First-principles data

formula  symmetry  functional  D(EF) [per eV per atom]
Sr₃Co₂Sn₇  Cmmm  r²SCAN  0.54
Sc₆Rh₂Sn  Immm  r²SCAN  0.73
HfOsSi  P-62m  r²SCAN  0.40
Ru₂ZrGa  P4/mmm  r²SCAN  0.53
beta′-NbRu  -  r²SCAN  1.12
CaZrAl₄  F4̄3m  r²SCAN  0.68
La₈Sn₅Te  I4̄  r²SCAN  0.70
Sr₄Zn₃Al  Pmm2  r²SCAN  0.75